Simulation summary

Ca4TaNbO9 [P3c1] was studied in PBEsol (remark: doubtful), where its hole effective mass (harmonic mean over directions) equals 5.858 m_0.
Within r²SCAN, Cs3K2AuBi2 [R-3m] (+5.4% shear strain between [0001] and [11-20]) is found to have a computed Eg of 0.89 eV.